DFT results

## PdCuAl2 [Fm-3m], Ni_Pd center, 1/8 substitution
GGA-PBEsol results
density of states N(E) averaged over approximately EF ± 0.4 eV: 0.208 states/eV per atom

## Pt6Cu5 [P1], Co substituting for Cu (site 4 of 5), 1 in 15
HSE results
density of states N(E) averaged over approximately EF ± 0.4 eV: 0.429 states/eV per atom
spin polarisation in the vicinity of the Fermi level: -2.78 %
total spin moment ms of the cell: 3.489 μB
highest spin magnetic moment among all atomic sites: 2.539 μB

## Zr2Ta2WC5 [Cm], V_C^{×} center (site 3 of 5), 30-atom simulation cell
optB88-vdW results
density of states N(E) averaged over approximately EF ± 0.4 eV: 0.316 states/eV per atom

## YMnCrSi2 [I-4m2]
HSE03 results
density of states N(E) averaged over approximately EF ± 0.4 eV: 0.304 states/eV per atom
spin polarisation in the vicinity of the Fermi level: 22.65 %
highest spin magnetic moment among all atomic sites: 4.012 μB